First-principles data

r2SCAN meta-GGA gives NaCu3V4O12 [Im-3] a magnetic moment per atom of 0.0 μB/atom.

r2SCAN meta-GGA gives Nb6Mo5Co [Immm] a magnetic moment per atom of 0.0 μB/atom.

r2SCAN meta-GGA predicts that Zr₄Co₄Ge₇ [#139] has a magnetic moment per atom of 0.0 μB/atom.

r2SCAN+U predicts that K4Cu3CdF12 [Im-3m] has a magnetic moment per atom of 0.0 μB/atom.

r2SCAN+U gives NaIn₂VF₆ [#166] a magnetic moment per atom of 0.2 μB/atom.

r2SCAN+rVV10 predicts that Ga₂UBr₈ [#12] has a magnetic moment per atom of 0.2 μB/atom.

r2SCAN meta-GGA gives KLi₂CuF₈ [#2] a magnetic moment per atom of 0.0 μB/atom.

r2SCAN+rVV10 predicts that La₄NiCl₅ [#71] has a magnetic moment per atom of 0.1 μB/atom.

r2SCAN+U+rVV10 gives RbK₂Cu₂Cl₆ [#12] a magnetic moment per atom of 0.1 μB/atom.

r2SCAN+rVV10 predicts that Tl2CuSnS4 [I-4] has a magnetic moment per atom of 0.0 μB/atom.

r2SCAN meta-GGA gives TaCo₉Al₂ [#123] a magnetic moment per atom of 1.1 μB/atom.

r2SCAN meta-GGA gives CsCoPu2S4 [Cmcm] a magnetic moment per atom of 0.0 μB/atom.

r2SCAN meta-GGA gives Na₃UNp₂N₆ [#12] a magnetic moment per atom of 0.4 μB/atom.

r2SCAN meta-GGA gives SrAg₂PuF₈ [#47] a magnetic moment per atom of 0.0 μB/atom.

r2SCAN meta-GGA gives NbMnGaC [#164] a magnetic moment per atom of 0.6 μB/atom.

r2SCAN+U gives NaYbFeO₃ [#12] a magnetic moment per atom of 0.8 μB/atom.

r2SCAN meta-GGA gives Ti6ZnAl2 [C2/m] a magnetic moment per atom of 0.0 μB/atom.

r2SCAN+U predicts that LaCe3O4 [Pm-3m] has a magnetic moment per atom of 0.0 μB/atom.

r2SCAN+rVV10 gives CsSrCrS₄ [#11] a magnetic moment per atom of 0.1 μB/atom.

r2SCAN meta-GGA predicts that CsNiH₃ [#194] has a magnetic moment per atom of 0.0 μB/atom.

r2SCAN meta-GGA predicts that W2FeB2 [P4/mbm] has a magnetic moment per atom of 0.0 μB/atom.

r2SCAN+U gives ZnGaCrO₄ [#74] a magnetic moment per atom of 0.0 μB/atom.

r2SCAN meta-GGA gives Pd₁₄InAl [#123] a magnetic moment per atom of 0.0 μB/atom.

r2SCAN+U gives FeAmO3 [Pnma] a magnetic moment per atom of 1.2 μB/atom.

r2SCAN meta-GGA predicts that Fe₇InN₂ [#225] has a magnetic moment per atom of 1.8 μB/atom.

r2SCAN meta-GGA predicts that Ni₇SnP₂ [#139] has a magnetic moment per atom of 0.0 μB/atom.

r2SCAN+U gives NiSbBO₅ [#15] a magnetic moment per atom of 0.0 μB/atom.

r2SCAN+U predicts that Li₂MgCr₃(SO₄)₆ [#1] has a magnetic moment per atom of 0.3 μB/atom.

r2SCAN meta-GGA predicts that Y₈C₃As₂ [#12] has a magnetic moment per atom of 0.2 μB/atom.

r2SCAN meta-GGA gives ZrCo₄Sn₆ [#121] a magnetic moment per atom of 0.1 μB/atom.

r2SCAN+rVV10 gives RbAuPuSe₃ [#63] a magnetic moment per atom of 0.0 μB/atom.

r2SCAN meta-GGA predicts that Fe₅Pt₄Au [#123] has a magnetic moment per atom of 1.7 μB/atom.